Calculated properties

| formula | symmetry | functional | result |
|---|---|---|---|
| K3Nb2AsSe11 | Cc | MS2 | formation enthalpy -0.79 eV/atom |
| Heusler Pd2TiIn | - | HSE06+D3 | site-resolved spin magnetic moment of Ti 0.49 μB |